DFT results

Formula & Case & Theory & Remark & O 1s XPS binding energy shift (initial-state approximation) referenced to the mean of all O sites in the defect-free film [eV] & Change in the atom's initial-state O 1s binding energy on introducing the defect [eV] \\
\hline
amorphous 2:1:3 indium-gallium-zinc oxide & O atom (bonded to 1 In, 2 Ga and 1 Zn; 2.94 Å from the defect) at interstitial H (charge +1; as a hydroxyl; nearest metals In at 2.6 Å, Ga at 2.6 Å, In at 2.7 Å, In at 3.1 Å and In at 3.2 Å) & r2SCAN & not checked against measurements; a learned potential made the glass; includes a lasting rearrangement of the glass; without the cell's charged background, about 0.2 eV higher per unit of positive charge; with the core hole its sign may differ & 0.35 & -0.06 \\
amorphous 1:4:1 indium-gallium-zinc oxide & O atom (bonded to 2 In and 1 Ga; 3.91 Å from the defect) at interstitial H (charge -1; as H on metal; nearest metals Zn at 1.8 Å, In at 1.9 Å, Ga at 2.9 Å, Zn at 2.9 Å and In at 3.1 Å) & r2SCAN & not checked against measurements; a learned potential made the glass; usually not the lowest form at this charge; without the cell's charged background, about 0.2 eV higher per unit of positive charge; with the core hole its sign may differ & -0.12 & -0.03 \\
amorphous In-Ga-Zn oxide (In:Ga:Zn = 2:3:1) & O atom (bonded to 2 In and 2 Ga; to 2 In and 1 Ga without the defect; 3.65 Å from the defect) at an O vacancy holding one H (charge -1; as H on metal; the missing O was bonded to 1 In, 2 Ga and 1 Zn; nearest metals In at 1.6 Å, Ga at 2.0 Å, Ga at 2.1 Å, Zn at 2.7 Å and Ga at 3.5 Å) & r2SCAN & not checked against measurements; a learned potential made the glass; it may ionize in a larger cell; metals trap two of the electrons, and in HSE06 such forms are almost never as stable as charge +1; without the cell's charged background, about 0.2 eV higher per unit of positive charge; with the core hole its sign may differ & -0.13 & 0.37 \\
a-InGaZnO$_{4}$ (low density, 5.24 g/cc) & O atom (bonded to 2 In, 1 Ga and 1 Zn; 2.89 Å from the defect) at an O vacancy with one H 2.8 Å away (charge -1; as H on metal; the missing O was bonded to 2 Ga and 2 Zn; the metals nearest to the vacant site are Ga at 1.5 Å, Ga at 1.6 Å, Zn at 2.5 Å, Zn at 2.8 Å and Ga at 3.6 Å) & r2SCAN & not checked against measurements; a learned potential made the glass; metals trap two of the electrons, and in HSE06 such forms are almost never as stable as charge +1; without the cell's charged background, about 0.2 eV higher per unit of positive charge; with the core hole its sign may differ & 0.11 & -0.06 \\
amorphous Ga-Zn-O with Ga:Zn = 2:1 & O atom (bonded to 2 Ga and 1 Zn; 2.97 Å from the defect) at an O vacancy (charge +2; the missing O was bonded to 2 Ga and 1 Zn; nearest metals Zn at 2.2 Å, Ga at 2.9 Å, Ga at 3.4 Å, Ga at 3.4 Å and Zn at 3.4 Å) & r2SCAN & not checked against measurements; a learned potential made the glass; includes a lasting rearrangement of the glass; without the cell's charged background, about 0.2 eV higher per unit of positive charge; with the core hole its sign may differ & -0.26 & -0.10 \\
amorphous In-Ga-O with In:Ga = 1:5 & O atom (bonded to 3 Ga; 3.58 Å from the defect) at interstitial H (charge +1; as a hydroxyl; nearest metals Ga at 2.4 Å, Ga at 2.5 Å, Ga at 2.9 Å, In at 3.0 Å and Ga at 3.1 Å) & r2SCAN & not checked against measurements; a learned potential made the glass; includes a lasting rearrangement of the glass; without the cell's charged background, about 0.2 eV higher per unit of positive charge; with the core hole its sign may differ & -0.10 & 0.23 \\
amorphous 1:3:6 indium-gallium-zinc oxide & O atom (bonded to 1 Ga and 3 Zn; to 1 In, 1 Ga and 2 Zn without the defect; 3.44 Å from the defect) at interstitial H (charge -1; as a hydroxyl; nearest metals Zn at 2.6 Å, Zn at 2.6 Å, Zn at 2.6 Å, Ga at 2.7 Å and Zn at 2.7 Å) & r2SCAN & not checked against measurements; a learned potential made the glass; metals trap two of the electrons, and in HSE06 such forms are almost never as stable as charge +1; includes a lasting rearrangement of the glass; without the cell's charged background, about 0.2 eV higher per unit of positive charge; with the core hole its sign may differ & -0.24 & -0.45 \\
amorphous Ga-Zn oxide (Ga:Zn = 5:1) & O atom (bonded to 3 Ga; 2.77 Å from the defect) (the higher in shift of 2 such) at an O vacancy holding one H (charge +1; as H on metal; the missing O was bonded to 2 Ga and 1 Zn; nearest metals Ga at 2.0 Å, Ga at 2.0 Å, Zn at 2.6 Å, Ga at 3.1 Å and Ga at 3.3 Å) & r2SCAN & not checked against measurements; a learned potential made the glass; without the cell's charged background, about 0.2 eV higher per unit of positive charge; with the core hole its sign may differ & 0.79 & 0.39 \\
amorphous In-Ga oxide (In:Ga = 3:1) & O atom (bonded to 3 In; 3.75 Å from the defect) at an O vacancy (charge +2; the missing O was bonded to 3 In and 1 Ga; nearest metals Ga at 2.0 Å, In at 2.3 Å, In at 2.7 Å, In at 2.8 Å and In at 3.1 Å) & r2SCAN & not checked against measurements; a learned potential made the glass; without the cell's charged background, about 0.2 eV higher per unit of positive charge; with the core hole its sign may differ & -0.50 & -0.11 \\
amorphous In-Zn-O with In:Zn = 1:2 & O atom (bonded to 1 In and 3 Zn; 3.08 Å from the defect) at an O vacancy holding one H (charge -1; as H on metal; the missing O was bonded to 3 In and 1 Zn; nearest metals In at 2.2 Å, In at 2.2 Å, Zn at 2.3 Å, In at 2.3 Å and In at 3.1 Å) & r2SCAN & not checked against measurements; a learned potential made the glass; it may ionize in a larger cell; metals trap two of the electrons, and in HSE06 such forms are almost never as stable as charge +1; without the cell's charged background, about 0.2 eV higher per unit of positive charge; with the core hole its sign may differ & 0.15 & 0.00 \\
amorphous In-Ga-O with In:Ga = 2:1 & O atom (bonded to 2 In and 1 Ga; 3.19 Å from the defect) at interstitial H (charge -1; as a hydroxyl; nearest metals Ga at 2.4 Å, In at 2.5 Å, In at 2.6 Å, In at 2.6 Å and In at 2.9 Å) & r2SCAN & not checked against measurements; a learned potential made the glass; it may ionize in a larger cell; metals trap two of the electrons, and in HSE06 such forms are almost never as stable as charge +1; without the cell's charged background, about 0.2 eV higher per unit of positive charge; with the core hole its sign may differ & 0.34 & -0.01 \\
In$_{2}$O$_{3}$ with an amorphous structure & O atom (bonded to 4 In; 2.30 Å from the defect) at an O vacancy holding one H (charge +1; as H on metal; the missing O was bonded to 4 In; nearest metals In at 1.9 Å, In at 2.2 Å, In at 2.2 Å, In at 2.7 Å and In at 3.4 Å) & r2SCAN & not checked against measurements; a learned potential made the glass; without the cell's charged background, about 0.2 eV higher per unit of positive charge; with the core hole its sign may differ & -0.12 & -0.04 \\
amorphous 3:2:1 indium-gallium-zinc oxide & O atom (bonded to 3 In and 1 Zn; 3.91 Å from the defect) at an O vacancy holding two H (charge +2; as one H on metal and a hydroxyl; the missing O was bonded to 1 In, 1 Ga and 1 Zn; nearest metals Zn at 1.9 Å, Ga at 1.9 Å, In at 2.3 Å, Ga at 3.3 Å and In at 3.7 Å) & r2SCAN & not checked against measurements; a learned potential made the glass; without the cell's charged background, about 0.2 eV higher per unit of positive charge; with the core hole its sign may differ & -0.07 & 0.12 \\
amorphous Ga-Zn-O with Ga:Zn = 1:5 & O atom (bonded to 2 Ga and 2 Zn; to 2 Ga and 1 Zn without the defect; 2.35 Å from the defect) at an O vacancy (charge 0; the missing O was bonded to 1 Ga and 3 Zn; nearest metals Zn at 1.6 Å, Ga at 1.6 Å, Zn at 2.4 Å, Zn at 2.4 Å and Ga at 3.2 Å) & r2SCAN & not checked against measurements; a learned potential made the glass; with the core hole its sign may differ & -0.02 & 0.07 \\
amorphous In-Zn-O with In:Zn = 1:5 & O atom (neighbours In at 2.01 Å (which has 4 O), Zn at 2.01 Å (4 O), Zn at 2.12 Å (4 O), Zn at 2.27 Å (4 O); 2.29 Å from the defect) at an O vacancy (charge 0; the missing O was bonded to 1 In and 3 Zn; nearest metals Zn at 1.7 Å, Zn at 1.9 Å, Zn at 2.0 Å, In at 2.6 Å and Zn at 3.1 Å) & r2SCAN & not checked against measurements; a learned potential made the glass; it may ionize in a larger cell; with the core hole its sign may differ & -0.01 & 0.60 \\
amorphous In-Zn-O with In:Zn = 2:1 & O atom (bonded to 3 In and 1 Zn; 3.03 Å from the defect) at an O vacancy (charge +2; the missing O was bonded to 4 In; nearest metals In at 2.3 Å, In at 2.4 Å, In at 2.5 Å, In at 2.8 Å and Zn at 3.4 Å) & r2SCAN & not checked against measurements; a learned potential made the glass; without the cell's charged background, about 0.2 eV higher per unit of positive charge; with the core hole its sign may differ & 0.17 & 0.17 \\